First-principles data

r²SCAN run on CuAu in P4/mmm, No. 123, (111) facet, L1₀, 15.6 Å slab relaxed in a 1×1 surface cell, cleaved between planes 2.23 Å apart, mixed Cu/Au termination on both faces, Cu atom 2.22 Å below the outermost atom finished: outward displacement from the bulk site = 0.07 Å, lateral displacement from the bulk site = 0.15 Å, Bader charge = 0.37 e, shortest Cu-Au distance = 2.678 Å
r²SCAN run on divanadium nitride in P3̄1m, No. 162, N-site Bi, most stable of the symmetry-inequivalent sites, chemical-potential limits from the pure elements or the onset of spontaneous vacancies, other compounds neglected (remark: not checked against measurements) finished: solution energy (V-rich, Bi from bulk Bi) = 7.72 eV, solution energy (N-rich, Bi from bulk Bi) = 11.00 eV
r²SCAN run on Ti migration along the fcc Al Σ11 (332)[11̄0] symmetric tilt GB (remark: this method missed its lab check) finished: energy of the substitutional Ti above the most stable state of Ti there = 0.00 eV, energy of the pair of substitutional Ti and a vacancy on Al sites above the most stable state of Ti there = 0.52 eV, energy of the Ti interstitial or interstitialcy above the most stable state of Ti there = 0.55 eV
HSE06 on r2SCAN geometries run on amorphous 2:1:3 indium-gallium-zinc oxide, O atom (bonded to 1 In and 3 Zn; 3.15 Å from the defect) at an O vacancy holding one H (charge -1; as H on metal; the missing O was bonded to 2 In and 2 Zn; nearest metals Zn at 1.8 Å, Zn at 1.9 Å, In at 2.4 Å, In at 3.1 Å and Zn at 3.5 Å) (remark: such values missed their lab check; a learned potential made the glass; the structure isn't a minimum in HSE06; it may ionize in a larger cell; metals trap two of the electrons, and in HSE06 such forms are almost never as stable as charge +1) finished: quadrupole coupling C_Q of ¹⁷O = -2.21 MHz
r²SCAN run on O vacancy close to the Si(001)/Si₂N₂O interface, 0.3 Å deep in the a-Si₂N₂O layer measured from interface 1, bonded to 2 Si (remark: one site in one model; one charge is only metastable; includes a wider rearrangement of the stack; the carrier is trapped on other atoms nearby; the same calculation in HSE06 missed its lab check) finished: transition level above valence band of Si (+1/0) = -0.16 eV
HSE run on β-Ga2O3 in C2/m, N on O's site next to S on O's site, charge 0, spin 1/2, on the O site with 3 Ga at a mean 1.91 Å and the O site with 3 Ga at a mean 1.87 Å, about C1 symmetry, nucleus: Ga with 2 O at 1.82 to 1.84 Å, 1 N at 1.86 Å and 1 S at 2.19 Å, 1.86 Å from the atom with the most spin (remark: this charge is never the stable one) finished: quadrupole coupling eQVzz/h of ⁶⁹Ga = -21.6 MHz, field-gradient asymmetry η = 0.65, net spin on the atom (in its Voronoi cell) = -0.003 electrons, net s spin on the atom (in its PAW sphere) = -0.007 electrons, net p spin on the atom (in its PAW sphere) = -0.012 electrons, net d spin on the atom (in its PAW sphere) = 0.011 electrons
DD-r2SCAN run on sapphire (aluminum oxide), pair made of Al-site Zr and Al-site La, minimum-energy configuration at every charge state (remark: not checked against measurements) finished: relaxation volume (charge -1, Fermi level at the valence band top) = 33.9 Å³, relaxation volume (charge -1, Fermi level at the conduction band bottom) = 25.8 Å³
r²SCAN run on wurtzite AlN in P63mc, Hf on Al's site next to a vacancy of Al, charge -2, atom: Hf with 5 N at 1.93 to 2.49 Å, part of the defect finished: Bader charge of Hf (ground state) = 2.27 e
rev-vdW-DF2//r2SCAN+rVV10 run on a-Si₂N₂O (1.7 NH₂ nm⁻², 3.4 OH nm⁻², 3.4 NH nm⁻²), etch step (*N)(*O)2SiF + HF(g) → (*O)2SiF2 + *NH (HF breaking the Si-N back bond), at the Si initially bonded to F (1.59 Å), O (1.62 Å), O (1.62 Å) and N (1.70 Å), breaking its 1.70 Å bond, 1.18 nm² cell (remark: not checked against measurements; its edge-sharing tetrahedra may be unusually reactive; one patch of a glass that a learned potential made; one site of one small amorphous model; the surface is metastable, as it has a lower form) finished: reaction energy (from the separated reactants to the product) = -0.51 eV
DD-PBE0 on HSE06 geometries run on C-type yttria, pair made of a missing O atom and O-site N, charge 0, spin 1/2, about C1 symmetry, nucleus: Y with 5 O at 2.18 to 2.27 Å, 4.21 Å from the atom with the most spin (remark: hardly checked against measurements for such a metal; the orbital term is left out, and may be large; the isotropic part lacks core polarization) finished: isotropic ⁸⁹Y hyperfine coupling a = -54.8 MHz, axial ⁸⁹Y hyperfine coupling b (A∥ = a + 2b) = -5.90 MHz
HSE06 ΔSCF run on amorphous Al2O3 on amorphous In3GaZn2O8, O atom (bonded to 3 Al at 1.82 to 1.87 Å; 2.0 Å from the defect's centre; 1.3 Å into the amorphous Al2O3 from the interface) at an O vacancy (charge +2; 0.6 Å into the amorphous In3GaZn2O8 from the interface) in a stack (remark: atoms' shifts narrowly missed their lab check; one small model of the interface; includes a wider rearrangement of the stack; atoms move off their sites) finished: core-level O 1s binding-energy shift (relative to the mean line inside the amorphous Al2O3 without the defect) = 1.33 eV
r2SCAN molecular dynamics run on GaN(0001) with θ(Cl) = 3/4 ML, 1 ML being one per top Ga, one impact of a neutral 5 eV H atom, normal incidence (θ = 0°), target point 0.1 Å from the highest Ga atom, passing 1.78 Å from Cl 1.8 Å above the top and 1.85 Å from Cl 1.8 Å above the top, slab held at 0 K, depth below the uppermost host atom (negative values above it) (remark: one trajectory, not a mean) finished: gain in potential energy (at 68.7 fs) = 0.27 eV